Calculations on a Ga atom (neighbours O at 1.90, 1.91, 1.95, 2.06 and 2.15 Å; nearest metal In at 3.11 Å; 2.55 Å from the defect) at interstitial H (charge +1; as a hydroxyl; nearest metals Zn at 2.5 Å, Ga at 2.6 Å, Zn at 2.6 Å, In at 2.6 Å and In at 2.8 Å) in amorphous InGaZnO4 of low density (4.75 g/cm³) with HSE06 ΔSCF on r²SCAN geometries (remark: not checked against measurements; a learned potential made the glass; without the cell's charged background, about 0.2 eV higher per unit of positive charge) yield a Ga 2p core-level shift (CLS) from the mean Ga binding energy in the pristine film of 0.80 eV. Calculations on Pd interstitial migration in monoclinic ZrO₂ (path: the lowest for long-range travel within one plane, charge 0) with HSE06 (remark: not checked against measurements) yield an activation energy for migration of 2.36 eV, a ΔV_m (> 0 if the migration barrier rises under compression) of 10.8 Å^3, a biaxial strain sensitivity of the activation energy for migration, (001) plane, tension positive of -124 meV/% and a slope of the hopping barrier versus tensile strain for uniaxial loading along [100] of -35 meV/%. Calculations on Pd on Si's site in diamond cubic Si (Fd-3m) with HSE06 (remark: less sure for a partly filled d or f shell) yield a (0/1-) acceptor level above the valence band of 0.89 eV and a (0/1-) acceptor level below the conduction band of 0.26 eV. In the lab, Si (Fd-3m) shows a defect level above the valence band of 0.34 eV (for Pd, acceptor, atomic configuration uncertain, Hall effect or DLTS) and a defect level below the conduction band of 0.22 eV (single crystal, for Pd, acceptor). Calculations on the gas-phase reaction ZnH(OH) → ZnH + OH with r²SCAN-D4//PBE0-D3(BJ) (remark: not checked against measurements) yield a BDE at 298 K of 417.8 kJ mol⁻¹. Calculations on the gas-phase dissociative ionization e⁻ + RhCp(C2Me2) → RhCp + MeC≡CMe⁺ + 2 e⁻ (C2Me2: 2-butyne) with B2GP-PLYP-D3(BJ)//ωB97X-D3(BJ) (remark: not checked against measurements) yield a thermochemical threshold at 0 K of 12.33 eV. With HSE06//r²SCAN+rVV10, we obtain for the removal of one surface atom as H2O(g) on initially bare a-HfO₂ with 5.0 HCl adsorbed per nm² (cell area 1.20 nm²) (remark: not checked against measurements; a rebuilt layer, which a real surface needn't reach; an upper bound; one patch of a glass that a learned potential made) a ΔE_rem (minimum over sites found, any ligands supplied by the surface) of 1.38 eV. With transition-state theory on ωB97M-V//r²SCAN+rVV10, we obtain for aniline adsorbed on wurtzite ZnO(0001) surface hydroxylated with 5.6 OH/nm² at bridging sites (1.08 nm² periodic slab, gas held at 10 Pa) (remark: not checked against measurements; includes a rearrangement of the surface; the polar slab has an unscreened field) a log10(θ) at adsorption-desorption equilibrium for the intact molecule, 250 °C, reactions ignored of 0.0. With PBEsol ΔSCF on r²SCAN+rVV10 geometries, we obtain for a C atom (in CO; bonded to O, and to Ru of the surface) of reacted Cr(CO)6 (split into C5CrO5 (on Ru) and CO (on Ru)) on Ru(0001)-(2×2) with 0.25 ML of O in hcp sites (adsorbed at a surface density of 0.99 × 10¹⁴ per cm²) (remark: not checked against measurements; other products may be lower) a carbon 1s binding energy plus the work function of the adsorbate-free surface, relative to the 1s binding energy of carbon bonded to oxygen and chromium in Cr(CO)₆ vapor of -2.58 eV.